The (110) facet of intermetallic Nb3Rh [Fm-3m, No. 225] (6.8-Å-thick slab) was studied in r²SCAN+SOC, where its surface energy equals 2.44 J m-2.
Within HSE06, the (101) facet of intermetallic NbRh [P4/mmm, No. 123] (11.4-Å-thick slab) (remark: doubtful: it includes the strain energy of another functional's geometry) is found to have a surface energy of 2.25 J m-2.
The (010) facet of thallium copper hafnium sulfide (Tl2Cu2HfS4) [C2/m, No. 12] (7.4-Å-thick slab) was studied in LDA (remark: doubtful: it includes the strain energy of another functional's geometry), where its surface energy equals 0.66 J m-2.
Within PBEsol, the (110) facet of intermetallic TiAu2Al [P4/mmm, No. 123] (8.6-Å-thick slab) is found to have a surface energy of 1.29 J m-2.
Within PBEsol, the (010) facet of barium metavanadate (BaV2O6) [P21/c, No. 14] (10.6-Å-thick slab) is found to have a surface energy of 0.55 J m-2.
Within PBEsol, the (001) facet of intermetallic MgZr3 [Pmmn, No. 59] (11.0-Å-thick slab) is found to have a surface energy of 1.45 J m-2.
The (11-20) facet of CGeSi8 [R3m, No. 160] (3.7-Å-thick slab) was studied in PBEsol, where its surface energy equals 0.88 J m-2.
Within HSE06, the (100) facet of intermetallic Ca2ScCu9 [C2/m, No. 12] (12.2-Å-thick slab) (remark: doubtful: it includes the strain energy of another functional's geometry) is found to have a surface energy of 0.89 J m-2.
Within PBEsol, the (10-10) facet of intermetallic Fe3Co2Pt [P-3m1, No. 164] (7.0-Å-thick slab) is found to have a surface energy of 2.31 J m-2.
Within HSE06, the (110) facet of intermetallic Sc4Zr5 [I4/mmm, No. 139] (6.7-Å-thick slab) (remark: doubtful: it includes the strain energy of another functional's geometry) is found to have a surface energy of 1.22 J m-2.
Within MACE-MPA-0+D3(BJ) (machine-learned potential), the (11-20) facet of ordered Mg0.2Cd0.8Te [R3m, No. 160] (9.2-Å-thick slab) is found to have a surface energy of 0.35 J m-2.
The (010) facet of Al3Au2Hf2RhZr [Amm2, No. 38] (11.6-Å-thick slab) was studied in optB88-vdW (remark: doubtful: it includes the strain energy of another functional's geometry), where its surface energy equals 2.05 J m-2.
Within WC, the (100) facet of BrCl5Rb2Ru [I4mm, No. 107] (10.6-Å-thick slab) (remark: doubtful: it includes the strain energy of another functional's geometry) is found to have a surface energy of 0.15 J m-2.
Within PET-OMat-S (machine-learned potential), the (101) facet of rutile molybdenum dioxide [P42/mnm, No. 136] (5.2-Å-thick slab) is found to have a surface energy of 1.34 J m-2.
The (101) facet of zirconium gold arsenide (Zr4AuAs) [P4/mcc, No. 124] (4.2-Å-thick slab) was studied in HSE12s+SOC (remark: doubtful: it includes the strain energy of another functional's geometry), where its surface energy equals 1.63 J m-2.
The (110) facet of S3SeSnW [Imm2, No. 44] (5.1-Å-thick slab) was studied in PBEsol, where its surface energy equals 0.26 J m-2.